First-principles data

Formula & Space group & Method & Result \\
\hline
cesium scandium titanium sulfide (Cs$_3$Sc$_3$TiS$_8$) & R$\bar{3}$m & r²SCAN+rVV10 & Cs 5p orbital occupancy per atom 6.0; occupied Cs 5p band center relative to the valence band maximum -8.44 eV; Sc 3d orbital occupancy per atom 1.6; Ti 3d orbital occupancy per atom 2.5; S 3p orbital occupancy per atom 4.9; occupied S 3p band center relative to the valence band maximum -2.03 eV \\
NbCo & Pnma & r²SCAN & Nb 4d orbital occupancy per atom 4.3; niobium 4d band centre (filled states only, Fermi level at zero) -2.61 eV; Co 3d orbital occupancy per atom 7.8; cobalt 3d band centre (filled states only, Fermi level at zero) -2.39 eV \\
barium aluminum chromium telluride (Ba$_2$AlCrTe$_5$) & Cmc2$_1$ & r²SCAN+rVV10 & Ba 5p orbital occupancy per atom 6.0; occupied Ba 5p band center relative to the valence band maximum -13.22 eV; Al 3p orbital occupancy per atom 1.9; Cr 3d orbital occupancy per atom 4.8; occupied Cr 3d band center relative to the valence band maximum -2.14 eV; Te 5s orbital occupancy per atom 1.8 \\
molybdenum iron gallium nitride (Mo$_2$FeGaN) & P4/mmm & r²SCAN & Mo 4d orbital occupancy per atom 5.1; molybdenum 4d band centre (filled states only, Fermi level at zero) -2.92 eV; Fe 3d orbital occupancy per atom 6.7; iron 3d band centre (filled states only, Fermi level at zero) -2.69 eV; Ga 4s orbital occupancy per atom 1.1; gallium 4s band centre (filled states only, Fermi level at zero) -7.77 eV \\